First-principles data

Crystal  System  Theory  Remark  Result
gas-phase reaction MoF5 + HCl → MoClF4 + HF  -  CCSD(T)//ωB97X-D3(BJ)  the same calculation in ωB97M-V missed its lab check on transition metals' reaction enthalpies  ΔH_rxn at 298 K -7.8 kJ mol⁻¹
gas-phase reaction Y(NMe2)3 + H2O → Y(NMe2)2(OH) + HNMe2  -  r²SCAN-D4//PBE0-D3(BJ)  not checked against measurements  enthalpy of reaction at 298 K -75.2 kJ mol⁻¹
metathesis reaction WOF4 + SiH2Cl2 → WOClF3 + SiH2ClF in the gas phase  -  ωB97M-V//ωB97X-D3(BJ)  not checked against measurements  ΔH_rxn at 298 K -16.8 kJ mol⁻¹; ΔrG(100 °C, 1 bar) -22.8 kJ mol⁻¹; ΔrG(200 °C, 1 bar) -24.3 kJ mol⁻¹; ΔrG(300 °C, 1 bar) -25.8 kJ mol⁻¹; ΔrG(400 °C, 1 bar) -27.2 kJ mol⁻¹
gas-phase reaction TiI4 + H2O2 → Ti(OOH)I3 + HI  -  CCSD(T)//ωB97X-D3(BJ)  the same calculation in ωB97M-V missed its lab check on transition metals' reaction enthalpies  ΔH_rxn at 298 K -10.4 kJ mol⁻¹
gas-phase reaction AlBrI2 → AlI2 + Br  -  r²SCAN+rVV10//PBE0-D3(BJ)  not checked against measurements  enthalpy of reaction at 298 K 392.6 kJ mol⁻¹
gas-phase abstraction Rh(acac)(cod) + H → Rh(CH3C(O)CHC(CH2)O)(cod) + H2  acac: acetylacetonate, cod: 1,5-cyclooctadiene  PBE0-D3(BJ)//ωB97X-D3(BJ)  the same calculation in ωB97M-V missed its lab check on transition metals' reaction enthalpies  ΔH_rxn at 298 K -36.0 kJ mol⁻¹
the gas-phase reaction Ta(tBu)F4 → TaHF4 + Me2C=CH2  -  PBE0-D3(BJ)  not checked against measurements  enthalpy of reaction at 298 K 122.8 kJ mol⁻¹; entropy change of the reaction at 298 K and 1 bar 167 J/(mol K)
the gas-phase oxidative addition Ru(C6H6) + HI → RuH(C6H6)I  -  PBE0-D3(BJ)//ωB97X-D3(BJ) (ωB97X-V for some structures)  the same calculation in ωB97M-V missed its lab check on transition metals' reaction enthalpies  ΔH_rxn at 298 K -257.9 kJ mol⁻¹
the gas-phase silylation TaCl5 + Si2Cl6 → Ta(SiCl3)Cl4 + SiCl4  -  PBE0-D3(BJ)//ωB97X-D3(BJ)  not checked against measurements  ΔH_rxn at 298 K 33.3 kJ mol⁻¹
metathesis reaction Al(CH3)2Cl + BH3 → AlH(CH3)2 + BH2Cl in the gas phase  -  PW6B95-D3(BJ)//ωB97X-D3(BJ)  not checked against measurements  ΔH_rxn at 298 K 70.7 kJ mol⁻¹
gas-phase reaction between MoOF4 and BCl3 yielding the addition product Mo(BCl2O)ClF4  -  ωB97M-V//ωB97X-D3(BJ)  not checked against measurements  ΔH_rxn at 298 K 20.3 kJ mol⁻¹; ΔrG(100 °C, 1 bar) 73.9 kJ mol⁻¹; ΔrG(200 °C, 1 bar) 89.4 kJ mol⁻¹; ΔrG(300 °C, 1 bar) 104.9 kJ mol⁻¹; ΔrG(400 °C, 1 bar) 120.3 kJ mol⁻¹
gas-phase abstraction Rh(C2H4)2(acac) + H → Rh(CH3C(O)CHC(CH2)O)(C2H4)2 + H2  acac: acetylacetonate  ωB97M-V//ωB97X-D3(BJ)  this method missed its lab check on transition metals' reaction enthalpies  ΔH_rxn at 298 K -35.3 kJ mol⁻¹; ΔrG(100 °C, 1 bar) -42.5 kJ mol⁻¹; ΔrG(200 °C, 1 bar) -44.9 kJ mol⁻¹; ΔrG(300 °C, 1 bar) -47.5 kJ mol⁻¹; ΔrG(400 °C, 1 bar) -50.2 kJ mol⁻¹
gas-phase reaction CH2CHCHCCCH2 → CH2CCCHCCH + H2  -  PBE0-D3(BJ)  not checked against measurements  enthalpy of reaction at 298 K 208.9 kJ mol⁻¹; ΔrS(298 K, 1 bar) 126 J/(mol K)
formation of IrH(SiH3)Cl3 from IrCl3 and SiH4 by gas-phase oxidative addition  -  CCSD(T)//ωB97X-D3(BJ)  the same calculation in ωB97M-V missed its lab check on transition metals' reaction enthalpies; a ground state's spin is unsure; a species has a lower, rearranged form; strong spin-orbit coupling is left out  ΔH_rxn at 298 K -116.8 kJ mol⁻¹
gas-phase reaction MoMe6 + H2O → MoMe5(OH) + CH4  -  ωB97M(2)//PBE0-D3(BJ)  not checked against measurements  enthalpy of reaction at 298 K -130.5 kJ mol⁻¹
gas-phase conversion of the N,N'-dimethylacetamidinate complex Ir(Me-amd)(CO) to IrH(Me-amd)(NH2)(CO) by oxidative addition of NH3  Me-amd: N,N'-dimethylacetamidinate  r²SCAN-D4//ωB97X-D3(BJ)  the same calculation in ωB97M-V missed its lab check on transition metals' reaction enthalpies  ΔH_rxn at 298 K -141.3 kJ mol⁻¹
the gas-phase reaction GaEt3 + H2S → GaEt2(SH) + C2H6  -  r²SCAN-D4//PBE0-D3(BJ)  not checked against measurements  enthalpy of reaction at 298 K -129.8 kJ mol⁻¹
gas-phase reaction Rh2Cl2(PF3)4 → Rh2Cl2(PF3)3 + PF3  -  RPBE//PBE0-D3(BJ)  not checked against measurements  enthalpy of reaction at 298 K 161.8 kJ mol⁻¹
gas-phase reaction ZnI2 → ZnI + I  -  r²SCAN-D4//PBE0-D3(BJ)  -  enthalpy of reaction at 298 K 303.1 kJ mol⁻¹
the gas-phase reaction HfEt(NMe2)3 → HfH(NMe2)3 + C2H4  -  ωB97M-V//PBE0-D3(BJ)  not checked against measurements  enthalpy of reaction at 298 K 114.0 kJ mol⁻¹; Gibbs free energy of reaction at 298 K and 1 bar 72 kJ mol⁻¹; Gibbs free energy of reaction at 500 K and 1 bar 41 kJ mol⁻¹; Gibbs free energy of reaction at 700 K and 1 bar 11 kJ mol⁻¹
gas-phase reaction CO → C + O  -  RPBE//PBE0-D3(BJ)  not checked against measurements  enthalpy of reaction at 298 K 1069.7 kJ mol⁻¹
gas-phase reaction Co(Me-amd)2 → CoH(Me-amd) + CH3NC(CH3)NCH2  Me-amd: N,N'-dimethylacetamidinate  optB88-vdW//PBE0-D3(BJ)  not checked against measurements; a ground state's spin is unsure  enthalpy of reaction at 298 K 249.6 kJ mol⁻¹
the gas-phase reaction Rh(cod)Cp → RhCp + cod  cod: 1,5-cyclooctadiene  r²SCAN-D4//PBE0-D3(BJ)  not checked against measurements  enthalpy of reaction at 298 K 381.9 kJ mol⁻¹
gas-phase reaction IrF6 + CH3OH → Ir(CH3O)F5 + HF  -  PW6B95-D3(BJ)//ωB97X-D3(BJ)  the same calculation in ωB97M-V missed its lab check on transition metals' reaction enthalpies; strong spin-orbit coupling is left out  ΔH_rxn at 298 K -69.4 kJ mol⁻¹
the gas-phase protolysis RhCl(CO)2 + N2H4 → Rh(NH2NH)(CO)2 + HCl  -  PBE0-D3(BJ)//ωB97X-D3(BJ)  the same calculation in ωB97M-V missed its lab check on transition metals' reaction enthalpies  ΔH_rxn at 298 K -7.9 kJ mol⁻¹
gas-phase reaction SiI3OH → SiI2O + HI  -  r²SCAN-D4//PBE0-D3(BJ)  not checked against measurements  enthalpy of reaction at 298 K 236.5 kJ mol⁻¹
gas-phase reaction SiH3(OiPr) → SiH3(OH) + propene  -  ωB97M-V//PBE0-D3(BJ)  not checked against measurements  enthalpy of reaction at 298 K 61.8 kJ mol⁻¹; Gibbs free energy of reaction at 298 K and 1 bar 13 kJ mol⁻¹; Gibbs free energy of reaction at 500 K and 1 bar -21 kJ mol⁻¹; Gibbs free energy of reaction at 700 K and 1 bar -56 kJ mol⁻¹
gas-phase reaction ScH3 + H2O → ScH2(OH) + H2  -  ωB97M(2)//PBE0-D3(BJ)  not checked against measurements  enthalpy of reaction at 298 K -197.9 kJ mol⁻¹
gas-phase reaction Ti(OEt)4 + H2O → Ti(OH)(OEt)3 + EtOH  -  r²SCAN-D4//PBE0-D3(BJ)  not checked against measurements  enthalpy of reaction at 298 K 10.6 kJ mol⁻¹
the gas-phase reaction HfCp2Cl2 + SiH(OSiH3)3 → HfHCp2Cl + SiCl(OSiH3)3  second reactant: a molecular model of a hydride; surface modeled: silica  PW6B95-D3(BJ)//ωB97X-D3(BJ)  not checked against measurements  ΔH_rxn at 298 K 70.8 kJ mol⁻¹
gas-phase reaction BH3 + H2S → BH2(SH) + H2  -  CCSD(T)//PBE0-D3(BJ)  not checked against measurements  enthalpy of reaction at 298 K -87.5 kJ mol⁻¹
gas-phase reaction AlH2(iPr-amd) → AlH2 + iPr-amd  iPr-amd: N,N'-diisopropylacetamidinate  ωB97M(2)//PBE0-D3(BJ)  not checked against measurements  enthalpy of reaction at 298 K 513.2 kJ mol⁻¹